## Cs2MnCl5Br (space group I4mm)
MACE-MPA-0 (machine-learned potential) results
remark: without LO-TO splitting
highest zone-center phonon: 312 cm⁻¹

## Ga4PAs2Sb (space group No. 82), -3% uniaxial strain along [110]
r²SCAN results
remark: without LO-TO splitting
highest zone-center phonon: 351 cm⁻¹

## Ag4Si (space group No. 121)
PET-OMat-S (machine-learned potential) results
remark: without LO-TO splitting
highest zone-center phonon: 305 cm⁻¹

## lithium iodate (space group No. 173), +1.6% biaxial strain in the (0001) plane, other dimensions held
r²SCAN results
remark: without LO-TO splitting
highest zone-center phonon: 812 cm⁻¹
experiment: unstrained LiIO3 (P63): highest zone-centre phonon = 848 cm⁻¹ (single crystal, E1 polar mode, Raman)